With PBEsol, we obtain for the chalcopyrite AlAgSe2(110) surface (4.2 Å thick) an E_vac − E_VBM of 6.15 eV.
Calculations on Se substituting for N in zinc-blende GaN [F-43m] (1 in 16) with PBE+D3(BJ) (remark: doubtful: it includes the strain energy of another functional's geometry) yield a substitution energy E_sub of 2.71 eV.
With LAK, we obtain for the (0001) surface of Rh2S3 [R-3c] (10.6 Å film) an E_vac − E_VBM of 5.43 eV.
Calculations on Ga4In2PSbAs4 [Pm] with PBE yield an average distance d_avg from As to the 4 nearest atoms of 2.570 angstrom and an average distance d_avg from Sb to the 4 nearest atoms of 2.674 angstrom.